Calculated properties

Task: estimate the DFT-PBEsol result for PtNi₂Ge₄ (R3̄m, rhombohedral).
Answer: lowest zone-centre optic mode frequency (negative when imaginary) 64.92 cm-1

Q: What does PET-OMat-S (machine-learned potential) give for LaIr (R3̄m, rhombohedral)?
A: The lowest zone-centre optic mode frequency (negative when imaginary) is 68.96 cm-1.

Q: What does PET-OMAD-S (machine-learned potential) give for CsAgTe (P6̄m2, hexagonal)?
A: The lowest zone-centre optic mode frequency (negative when imaginary) is 55.82 cm-1.

Q: What does DFT-r2SCAN give for In2Al2N3As (Cmm2)?
A: The lowest zone-centre optic mode frequency (negative when imaginary) is 90.20 cm-1.

Q: What does PET-MAD-S 1.6+D3(BJ) (machine-learned potential) give for ZnSbInS4 (Imma)?
A: The lowest zone-centre optic mode frequency (negative when imaginary) is 27.62 cm-1, the orientation-averaged phonon thermal conductivity at 300 K is 2.173 W m-1 K-1 and the isotropic average of the lattice thermal conductivity tensor at 300 K in the absence of isotopic disorder is 2.178 W m-1 K-1.

Task: estimate the DFT-r2SCAN result for germanium diselenide (P4₁2₁2, tetragonal).
Answer: lowest zone-centre optic mode frequency (negative when imaginary) 32.54 cm-1

Q: What does DFT (LDA) give for Al2Te2BrI (Cm)?
A: The lowest zone-centre optic mode frequency (negative when imaginary) is 30.05 cm-1.

Q: What does PET-OMat-S (machine-learned potential) give for Sc₃In₂Al₂N₇ (R3̄m, rhombohedral)?
A: The lowest zone-centre optic mode frequency (negative when imaginary) is 71.70 cm-1.